At the PBEsol level, Ru2BiO6 [P-31m] (+3% biaxial strain in the (0001) plane) (remark: doubtful: two programs disagree under PBEsol) shows a k (589 nm) of 0.799.
At the r2SCAN+rVV10 level, Pb<sub>3</sub>CdSe<sub>4</sub> [Amm2] (at 1 gigapascals) (remark: doubtful) shows a k (589 nm) of 1.608.
According to PBEsol, WMo4Si3 [I4/mcm] (+2.25% shear strain between [100] and [001]) (remark: doubtful: two programs disagree under PBEsol) has a k (589 nm) of 2.691.
At the HSE06 level, W<sub>3</sub>MoO<sub>12</sub> [I4mm] (uniaxially strained by -2.4% along [100]) (remark: doubtful) shows a k (589 nm) of 0.022.
According to PBEsol, MoIr [Pm-3m] (remark: doubtful: two programs disagree under PBEsol) has a k (589 nm) of 4.058 and a k (193 nm) of 2.632.
At the r2SCAN level, Zr<sub>4</sub>Ru [R-3m] (remark: doubtful: two programs disagree under PBEsol) shows a k (589 nm) of 3.305.
At the r2SCAN level, HfTaGe [P4/nmm] (remark: doubtful: two programs disagree under PBEsol) shows a k (589 nm) of 2.950.
At the HSE06+D3(BJ) level, As<sub>4</sub>Se<sub>2</sub>S<sub>3</sub> [C2/c] (remark: doubtful) shows a k (589 nm) of 0.191.